HSE gives a Zr substitutional on Hf paired with a W substitutional on Hf (ZrHf–WHf) in monoclinic hafnium oxide (charge 0, spin 1, about C1 symmetry, nucleus: W with 7 O at 2.02 to 2.20 Å, part of the defect and with the most spin) (remark: transition-metal guests' couplings missed their lab check; the orbital term is left out, and may be large; the isotropic part lacks core polarization; in a test radical the isotropic part was over 25% off the all-electron value) an axial part b of the tungsten-183 hyperfine interaction (A∥ = a<sub>iso</sub> + 2b) of 9.80 MHz. r²SCAN on HSE06 geometries predicts that a H interstitial paired with a W substitutional on Hf (H<sub>i</sub>–W<sub>Hf</sub>) in HZO (HfZrO<sub>4</sub>) in Pc, monoclinic (polar orthorhombic phase, Hf and Zr in alternate (001) planes, charge +1, spin 1, about C1 symmetry, nucleus: W with 7 O at 2.03 to 2.21 Å and 1 H at 2.41 Å, part of the defect and with the most spin) (remark: transition-metal guests' couplings missed their lab check; the orbital term is left out, and may be large; the isotropic part lacks core polarization; in a test radical the isotropic part was over 25% off the all-electron value) has an axial part b of the tungsten-183 hyperfine interaction (A∥ = a<sub>iso</sub> + 2b) of 8.44 MHz. r²SCAN on HSE06 geometries gives W on Ga's site in beta-Ga2O3 in C2/m (charge +1, spin 1, on the Ga site with 6 O at a mean 2.00 Å, about C1 symmetry, nucleus: W with 6 O at 1.95 to 2.11 Å, part of the defect and with the most spin) (remark: transition-metal guests' couplings missed their lab check; the orbital term is left out, and may be large; the isotropic part lacks core polarization; in a test radical the isotropic part was over 25% off the all-electron value) an axial part b of the tungsten-183 hyperfine interaction (A∥ = a<sub>iso</sub> + 2b) of 14.9 MHz. PBEsol on HSE06 geometries predicts that W on Si's site in diamond cubic Si in Fd-3m (charge -1, spin 1/2, about D2d symmetry, nucleus: W with 4 Si at 2.41 Å, part of the defect and with the most spin) (remark: transition-metal guests' couplings missed their lab check; the orbital term is left out, and may be large; the isotropic part lacks core polarization) has an axial part b of the tungsten-183 hyperfine interaction (A∥ = a<sub>iso</sub> + 2b) of 14.4 MHz.